Calculated properties

francium cesium platinum antimonide FrCsPtSb2 [Cmcm], (010) slab by r2SCAN+rVV10 -> E_vac − E_VBM 2.39 eV